DFT results

1. copper–tantalum neutral-atom pair in isolation, state: lowest found, energy reference: free atoms: scalar-relativistic MP2 (remark: not checked against measurements) potential energy of interaction with the atoms 0.8 Å apart 405.9 eV, potential energy of interaction with the atoms 0.9 Å apart 236.3 eV
2. bixbyite yttrium oxide, complex formed by the H interstitial and the H interstitial, charge state 0: r2SCAN meta-GGA (remark: such values missed their lab check) initial-state O 1s core-level binding energy shift relative to the pristine crystal for an atom 1.3 Å from the defect center -0.10 eV, initial-state O 1s core-level binding-energy shift relative to the perfect crystal (single atom 2.4 Å from the defect center, lower value of the 2 inequivalent sites at that distance) -0.10 eV, initial-state chemical shift of the oxygen 1s binding energy, referenced to the perfect lattice, for the atom with the higher value of 2 distinct kinds lying 2.4 Å from the centre of the defect 1.75 eV, initial-state O 1s core-level binding energy shift relative to the pristine crystal for an atom 3.1 Å from the defect center -0.13 eV, initial-state O 1s core-level binding energy shift relative to the pristine crystal for an atom 3.6 Å from the defect center 0.26 eV, initial-state O 1s core-level binding energy shift relative to the pristine crystal for an atom 4.0 Å from the defect center -0.14 eV
3. complexation reaction [Hf(OH)4(H2O)2] + CH2O2 ⇌ [Hf(CHO2)(OH)3(H2O)2] + H2O in aqueous medium, ligand, in any protonation state: formate: DLPNO-CCSD(T)/CBS//B3LYP-D4 plus ωB97M-V/SMD solvation with no outer waters (remark: not checked against measurements, and ωB97M-V/SMD's mean absolute error on binding constants is 8.1 log units) common logarithm of the reaction equilibrium constant at 25 °C 5.8
4. low-density a-InGaZnO4 model with ρ = 5.53 g·cm⁻³, In atom (bonded to 6 O; 3.99 Å from the defect) at an O vacancy holding two H (charge 0; as two H on metals; the missing O was bonded to 1 In and 2 Ga; nearest metals Ga at 1.6 Å, In at 2.2 Å, Ga at 2.5 Å, Zn at 2.9 Å and Ga at 3.6 Å): r2SCAN meta-GGA (remark: not checked against measurements; a learned potential made the glass; with the core hole its sign may differ) initial-state indium 1s core-electron binding energy minus its mean value in the film without defects -0.03 eV, initial-state ΔBE(In 1s) vs. the same atom without the defect 0.07 eV